First-principles data

When Ni2GeO4 (Fd-3m) is measured, the ordered moment is 2.2 μB (spinel, for Ni, neutron diffraction). Calculations on spinel Ni₂GeO₄ with r2SCAN+U yield a maximum atomic magnetic moment μ_max of 1.70 μB, a μ_0M_s of 0.00 T and a ferromagnetic stabilization energy relative to the lowest competing magnetic order of -3 meV per magnetic atom. With DFT-r2SCAN, we obtain for tetragonal MgInN [#129] a magnetization M of 0.00 Bohr magnetons per atom. Calculations on Co8AlSi4 [R-3m] (double counting: fixed, bands: pbesol, kelvin: 600) with PBEsol+DMFT at 600 K with a fixed double counting yield a DMFT magnetic-ion character of the band-edge states (lesser of the two edge values, 0 if there is no gap or a broad band defines it) of 0.00 %. Calculations on cubic NiGa [#198] with DFT-PBEsol yield a magnetization M of 0.00 Bohr magnetons per atom. With r2SCAN+U, we obtain for monoclinic FeGaAlRhO₆ [#8] a V/N of 10.7 Å^3/atom. With r2SCAN+rVV10, we obtain for triclinic Au₂SbO₃ [#2] a V/N of 13.5 Å^3/atom. With DFT-r2SCAN, we obtain for the (110) surface of LiRh2Al [Fm-3m] a work function φ of 4.41 eV. With DFT-r2SCAN, we obtain for triclinic Ga₁₉Ru₄O₁₅ [#2] (non-spin-polarized) a density of 7.45 g/cm³, a cohesive energy of 4.65 eV/atom and an electronic density of states at the Fermi level N(EF) of 0.112 per eV per atom.